Calculated properties

compound & symmetry & system & functional & result \\
\hline
MgGaAl & Pnma, No. 62 & - & r²SCAN & ρ 3.68 g/cm³; decomposition energy (negative if stable) -4 meV/atom; cohesive energy 2.84 eV per atom; density of states at the Fermi level 0.28 per eV per atom \\
TiTaS4 & Cc, No. 9 & - & rev-vdW-DF2 & barrier height for layer gliding 0.36 meV Å⁻²; energy barrier for interlayer sliding at the more resistant gap if two exist 0.36 meV Å⁻² \\
TaIr7 & P4/mmm, No. 123 & no spin & r²SCAN & formation enthalpy -0.31 eV per atom \\
LaY2O4 & R-3m & - & r²SCAN & shear modulus μ 53 GPa; elastic modulus 141 GPa \\